Simulation summary

Compound	Case	Method	Remark	Bond cleavage energy at 0 K [eV]
vapor-phase AlO(OH) splitting into neutral AlO and OH fragments	-	PBE0-D3(BJ)//ωB97X-D3(BJ)	not checked against measurements	4.57
gas-phase dissociation Ge(OH)(Me-amd) → Ge(Me-amd) + OH	Me-amd: N,N'-dimethylacetamidinato	PBE0-D3(BJ)//ωB97X-D3(BJ)	not checked against measurements	3.98
gas-phase dissociation BMeCl2 → BCl2 + CH3	-	CCSD(T)//ωB97X-D3(BJ)	not checked against measurements	4.49
gas-phase dissociation SbCl2(NHMe) → SbCl2 + NHMe	-	PBE0-D3(BJ)//ωB97X-D3(BJ)	not checked against measurements	2.53
gas-phase dissociation AlMe2(NSi2H6) → AlMe2 + NSi2H6	-	CCSD(T)//ωB97X-D3(BJ)	not checked against measurements	5.06
the gas-phase dissociation GeH2Et2 → GeHEt2 + H	-	CCSD(T)//ωB97X-D3(BJ)	not checked against measurements	3.64
Br atom loss from gaseous GeBrI to form GeI	-	B2GP-PLYP-D3(BJ)//ωB97X-D3(BJ)	not checked against measurements	3.36
gas-phase dissociation AgCl(CNMe) → Ag(CNMe) + Cl	CNMe: methyl isocyanide	B2GP-PLYP-D3(BJ)//ωB97X-D3(BJ)	not checked against measurements	4.54
gas-phase dissociation BH2(NMe3) → BH2 + NMe3	-	ωB97M-V//ωB97X-D3(BJ)	not checked against measurements	1.66
Ta–H bond in gas-phase TaH	-	B2GP-PLYP-D3(BJ)//ωB97X-D3(BJ)	not checked against measurements; a ground state's spin is unsure; an atom's spin-orbit lowering may be too small	2.27
gas-phase dissociation MoCl3(NEt2) → MoCl3 + NEt2	-	r²SCAN-D4//ωB97X-D3(BJ)	not checked against measurements	2.89
gas-phase dissociation SiCl2(SMe2) → SiCl(SMe2) + Cl	-	ωB97M-V//ωB97X-D3(BJ)	not checked against measurements	4.39
gas-phase dissociation GeEtCl → GeEt + Cl	-	PBE0-D3(BJ)//ωB97X-D3(BJ)	not checked against measurements	4.16
gas-phase dissociation AlCl2(OEt) → AlCl2 + OEt	-	B2GP-PLYP-D3(BJ)//ωB97X-D3(BJ)	not checked against measurements; a structure keeps a stray imaginary mode	4.85
F atom loss from gaseous RhF2Cl to form RhFCl	-	r²SCAN-D4//ωB97X-D3(BJ)	not checked against measurements	3.41
O atom loss from gaseous B(O)H to form BH	-	B2GP-PLYP-D3(BJ)//ωB97X-D3(BJ)	not checked against measurements	9.63
Br atom loss from gaseous CFBr3 to form CFBr2	-	CCSD(T)//ωB97X-D3(BJ)	not checked against measurements	2.50
the gas-phase dissociation TaI3 → TaI2 + I	-	PBE0-D3(BJ)//ωB97X-D3(BJ)	not checked against measurements; a ground state's spin is unsure	3.39
the gas-phase dissociation Rh(NH2) → Rh + NH2	-	B2GP-PLYP-D3(BJ)//ωB97X-D3(BJ)	not checked against measurements; a ground state's spin is unsure; an atom's spin-orbit lowering may be too small	2.49
unimolecular gas-phase decomposition of Li(OAc) to Li + OAc	-	PBE0-D3(BJ)//ωB97X-D3(BJ)	not checked against measurements	4.89
gas-phase dissociation SiMe3(OAc) → SiMe3 + OAc	-	PBE0-D3(BJ)//ωB97X-D3(BJ)	not checked against measurements	4.96
F atom loss from gaseous WSF4 to form WSF3	-	r²SCAN-D4//ωB97X-D3(BJ)	not checked against measurements	5.61
Cl atom loss from gaseous WHCl4 to form WHCl3	-	PBE0-D3(BJ)//ωB97X-D3(BJ)	not checked against measurements	2.95
gas-phase dissociation PhCOOH → C7H5O2 (SMILES [O]C(=O)c1ccccc1) + H	parent molecule: benzoic acid	r²SCAN-D4//ωB97X-D3(BJ)	not checked against measurements	4.25
O atom loss from gaseous RuOF to form RuF	-	ωB97M-V//ωB97X-D3(BJ)	not checked against measurements; unsure, as CCSD(T) disagrees; a ground state's spin is unsure	4.90
the gas-phase dissociation BCl(OH)2 → B(OH)2 + Cl	-	B2GP-PLYP-D3(BJ)//ωB97X-D3(BJ)	not checked against measurements	5.13
vapor-phase Ti(NH2)4 splitting into neutral Ti(NH2)3 and NH2 fragments	-	B2GP-PLYP-D3(BJ)//ωB97X-D3(BJ)	not checked against measurements	3.73
gas-phase dissociation ZnMeF → ZnMe + F	-	r²SCAN-D4//ωB97X-D3(BJ)	not checked against measurements	5.49
gas-phase dissociation Ge(OH)(dmamp) → Ge(OH) + dmamp	dmamp: 1-dimethylamino-2-methyl-2-propoxo	B2GP-PLYP-D3(BJ)//ωB97X-D3(BJ)	not checked against measurements	4.71
Cl atom loss from gaseous ZrCl4 to form ZrCl3	-	PBE0-D3(BJ)//ωB97X-D3(BJ)	not checked against measurements	4.86
Cl atom loss from gaseous YCl2 to form YCl	-	CCSD(T)//ωB97X-D3(BJ)	not checked against measurements	4.79
vapor-phase TiF(NH3) splitting into neutral TiF and NH3 fragments	-	ωB97M-V//ωB97X-D3(BJ)	not checked against measurements; a ground state's spin is unsure	0.87